Calculations on the surface reaction CH2N(CH)CH2CH2N_ads → CHN(CH)CH2CH2N_ads + H_ads on CoSi2(110), Co/Si termination with rev-vdW-DF2 (remark: this method missed its lab check) yield an activation barrier from the adsorbed reactant of 0.53 eV. Calculations on the surface reaction HCOOH_ads → COOH_ads + H_ads on Ru(0001) with 11.8 × 10¹⁴ cm⁻² of preadsorbed F (cell cross-section 1.02 nm^2) with RPBE//rev-vdW-DF2 yield an activation barrier from the adsorbed reactant of 1.94 eV, a reverse activation barrier from the separately adsorbed products of 0.63 eV and an energy of the transition state less that on the clean surface, both relative to the gas of 1.09 eV. With r2SCAN+rVV10//rev-vdW-DF2, we obtain for the elementary step *CH3OH → *CH3O + *H on the Si/Ti-terminated (131) facet of TiSi2 (C54 structure, a < b < c) (remark: the same calculation in rev-vdW-DF2 missed its lab check) an activation barrier from the adsorbed reactant of 0.52 eV and an energy of the transition state relative to the gas-phase reactant of -0.92 eV. With rev-vdW-DF2, we obtain for CH3C(CH2)OH* → CH3C(CH)OH* + H* on Pt(111) (remark: this method missed its lab check) an activation barrier from the adsorbed reactant of 0.67 eV and an energy of the transition state relative to the gas-phase reactant of -0.84 eV. With r2SCAN+rVV10//rev-vdW-DF2, we obtain for SiH3SiH* → SiH3* + SiH* on the Ni/Si-terminated NiSi(010) surface (b < a < c) (remark: the same calculation in rev-vdW-DF2 missed its lab check; the saddle has no imaginary mode on a rigid slab; the saddle is mainly another motion than the bond's breaking) an activation barrier from the adsorbed reactant of 0.58 eV. With RPBE//rev-vdW-DF2, we obtain for Si3H8(ads) → SiH3SiH2(ads) + SiH3(ads) on NbSi2(10-12) (Si termination, Cl precoverage 9.1 nm⁻²) (cell cross-section 1.53 nm^2) (remark: the surface itself rearranges; an adsorbed state may be short-lived; it may split as it lands; the layer has a lower arrangement that the search missed; the layer rearranges into a higher form than its reference, and a lower one may exist; the search may have missed a lower arrangement of the layer; may include a further rebuilding of the surface; getting through the layer probably has a higher barrier; only an estimate, as no saddle converged; the reactant is unbound in this method, so this means little) an activation barrier from the adsorbed reactant of 2.52 eV. With rev-vdW-DF2, we obtain for surface PH dissociation, PH* → H* + P*, on Mo–Si-terminated tetragonal MoSi2(110) (remark: this method missed its lab check; the saddle is mainly another motion than the bond's breaking) an activation barrier from the adsorbed reactant of 0.19 eV. With rev-vdW-DF2, we obtain for the reaction Ni(iPr-amd)2* → Ni(iPr-amd)* + iPr-amd* on Al/Ni-terminated NiAl(110) precovered with 1.8 CH3CH(CH2)CH3 per nm² (1.64 nm² cell, iPr-amd: N,N'-diisopropylacetamidinate) (remark: this method missed its lab check on clean surfaces' barriers; the barrier may be far too high, as the path may not begin at the reactant's lowest pose; the surface itself rearranges; the layer rearranges into a higher form than its reference, and a lower one may exist) an activation barrier from the adsorbed reactant of 1.56 eV. Calculations on dissociation of adsorbed SiH3N(CH3)2 into SiH2N(CH3)2* and H* on Si-terminated Mo3Si(110) bearing 3.0 CO per nm² (cell cross-section 1.35 nm^2) with RPBE//rev-vdW-DF2 yield an activation barrier from the adsorbed reactant of 0.04 eV, an energy of the transition state relative to the gas-phase reactant of -0.99 eV and an energy of the transition state less that on the clean surface, both relative to the gas of -0.01 eV. With optB88-vdW//rev-vdW-DF2, we obtain for the reaction Ni(CH2CHCH2)(Cp)* → Ni(CH2CHCH)(Cp)* + H* on Ni-terminated δ-Ni2Si(100) (axes b < a < c) precovered with 4.8 I per nm² (cell cross-section 1.05 nm^2) (remark: the same calculation in rev-vdW-DF2 missed its lab check on clean surfaces' barriers; the barrier may be too high, as the path starts above the reactants' lowest state; the layer rearranges into a higher form than its reference, and a lower one may exist) an activation barrier from the adsorbed reactant of 1.47 eV and an energy of the transition state relative to the gas-phase reactant of 0.41 eV. With RPBE//rev-vdW-DF2, we obtain for the dissociation step Rh(CH2CHCH2)(CO)2(ad) → Rh(CH2CHCH2)(CO)(ad) + CO(ad) on Rh(211) precovered with 7.5 × 10¹⁴ CO/cm² (cell cross-section 1.07 nm^2) (remark: the layer rearranges into a higher form than its reference, and a lower one may exist; the reactant is unbound in this method, so this means little) an activation barrier from the adsorbed reactant of 0.73 eV. Calculations on CH3CH2I* → CH2CH2I* + H* on acac-precovered Ir(111) (3.1 acac/nm²) (1.61 nm² cell, acac: acetylacetonate) with RPBE//rev-vdW-DF2 (remark: the layer has a lower arrangement that the search missed; the barrier may be too high, as the path starts above the reactants' lowest state; the layer rearranges into a higher form than its reference, and a lower one may exist; the search may have missed a lower arrangement of the layer; the reactant is unbound in this method, so this means little) yield an activation barrier from the adsorbed reactant of 2.42 eV.